Simulation summary

Crystal, Symmetry, experiment, Functional, Result
wurtzite-stannite Cu2CdGeS4, Pmn21, "density 4.6 g/cm³ (orthorhombic, from X-ray cell)", DFT-r2SCAN, mass per unit volume 4.62 g/cm^3; signed distance to the hull of all other phases (positive above) -3 meV/atom; atomization energy per atom 3.58 eV atom⁻¹
Ti6Sn2As, P-62m, -, DFT-r2SCAN, mass per unit volume 6.17 g/cm^3; signed distance to the hull of all other phases (positive above) 1 meV/atom; atomization energy per atom 4.71 eV atom⁻¹; Fermi-level density of states 0.54 per eV per atom
Cd1 Mg2 S3, Cc, -, r2SCAN+rVV10, mass per unit volume 3.06 g/cm^3; signed distance to the hull of all other phases (positive above) 39 meV/atom; atomization energy per atom 3.72 eV atom⁻¹
NiSn(BO3)2, R-3, -, r2SCAN+U, mass per unit volume 5.17 g/cm^3; signed distance to the hull of all other phases (positive above) -30 meV/atom
Li3 S4 Sb1, Pmn21, -, DFT-r2SCAN, mass per unit volume 2.56 g/cm^3; signed distance to the hull of all other phases (positive above) -30 meV/atom; atomization energy per atom 3.38 eV atom⁻¹
Ta4Nb4W, I4/mmm, -, DFT-r2SCAN, mass per unit volume 13.32 g/cm^3; signed distance to the hull of all other phases (positive above) 3 meV/atom; atomization energy per atom 7.27 eV atom⁻¹; Fermi-level density of states 1.13 per eV per atom
Au4 Mn1 Pd4, I4/mmm, -, DFT-r2SCAN, mass per unit volume 14.60 g/cm^3; signed distance to the hull of all other phases (positive above) 4 meV/atom; atomization energy per atom 3.92 eV atom⁻¹; Fermi-level density of states 0.32 per eV per atom
Sc2 Y1, R-3m, -, DFT-r2SCAN, mass per unit volume 3.59 g/cm^3; signed distance to the hull of all other phases (positive above) 60 meV/atom; atomization energy per atom 4.00 eV atom⁻¹; Fermi-level density of states 0.81 per eV per atom
Ge2 S1 Te1, R-3m, -, DFT-r2SCAN, mass per unit volume 5.50 g/cm^3; signed distance to the hull of all other phases (positive above) 154 meV/atom; atomization energy per atom 3.28 eV atom⁻¹
Mg2 N2 Sr1, P-3m1, -, DFT-r2SCAN, mass per unit volume 3.80 g/cm^3; signed distance to the hull of all other phases (positive above) -30 meV/atom; atomization energy per atom 3.83 eV atom⁻¹
Ge1 Li2 S4 Sn1, Cm, -, DFT-r2SCAN, mass per unit volume 3.19 g/cm^3; signed distance to the hull of all other phases (positive above) 15 meV/atom; atomization energy per atom 3.63 eV atom⁻¹
Ba1 Hf1 Nb1 O6 Sr1, F-43m, -, DFT-r2SCAN, mass per unit volume 7.09 g/cm^3; signed distance to the hull of all other phases (positive above) 54 meV/atom; atomization energy per atom 6.70 eV atom⁻¹; Fermi-level density of states 0.24 per eV per atom
F6 Ni1 Zn1, R-3, -, r2SCAN+rVV10, mass per unit volume 4.59 g/cm^3; signed distance to the hull of all other phases (positive above) -99 meV/atom; atomization energy per atom 3.54 eV atom⁻¹
As2 Fe1 V1, Pmc21, -, DFT-r2SCAN, mass per unit volume 6.87 g/cm^3; signed distance to the hull of all other phases (positive above) 37 meV/atom; atomization energy per atom 4.11 eV atom⁻¹; Fermi-level density of states 0.40 per eV per atom
B1 Fe6 Si2, P-62m, -, DFT-r2SCAN, mass per unit volume 6.94 g/cm^3; signed distance to the hull of all other phases (positive above) -21 meV/atom; atomization energy per atom 5.10 eV atom⁻¹; Fermi-level density of states 0.37 per eV per atom
C2 Pr2 W1, P42/mnm, -, DFT-r2SCAN, mass per unit volume 9.06 g/cm^3; signed distance to the hull of all other phases (positive above) -30 meV/atom; Fermi-level density of states 0.52 per eV per atom